Computed values

hybrid DFT (HSE06) gives Sn2HfO4 in P42/mbc a calculated direct gap Eg,dir of 2.727 eV.